Simulation summary

Formula; Symmetry; Case; Theory; Remark; Energy of substitution [eV]
CaAl2O4; P21/m; Ti substituting for Al (site 2 of 2), 1 in 16; MACE-MPA-0 (machine-learned potential); -; 0.6
MnFePtNi; Imm2, no. 44; Au substituting for Ni, 1 in 8; PET-OMat-S (machine-learned potential); -; 0.4
HfNiSi2; P4/nmm, no. 129; Co substituting for Ni, 1 in 8; SevenNet-0 (machine-learned potential); -; -0.1
Cu3SbSe4; I-42m, no. 121; Pt substituting for Sb, 1 in 4; OFR2; doubtful: it includes the strain energy of another functional's geometry; 0.4
Au15AgIn4; P4/mmm, no. 123; Al substituting for In (site 2 of 2), 1 in 8; r2SCAN meta-GGA; doubtful: this method may have relaxed the cell to another structure than the given one; -0.2
In4Ga3AlSe8; P-42m, no. 111; Hg substituting for In, 1 in 8; r2SCAN+rVV10; -; 1.0
Pt6AuSn; P4/mmm, no. 123; Ga substituting for Au, 1 in 4; MACE-MPA-0 (machine-learned potential); -; -2.1
NbTi2Si2C5; P3m1, no. 156; N substituting for C (next to 3 Si and 1 Ti), 1 in 15; r2SCAN+rVV10; -; -1.3
AgAl3As2Te2; P-4m2; S substituting for Te, 1 in 8; r2SCAN+D3(BJ); doubtful: it includes the strain energy of another functional's geometry; -1.1
PtTe2; P-3m1; Ta substituting for Pt, 1 in 9; r2SCAN meta-GGA; doubtful: it relaxed to a cell whose proportions differ from the given one's by over 8%; 1.1
BaSrAg2P2; P-3m1, no. 164; S substituting for P, 1 in 8; DFT (PBEsol); -; -0.5
Zr2CuAl5; Pbam, no. 55; Hf substituting for Zr, 1 in 8; HSE06 hybrid DFT; -; 0.4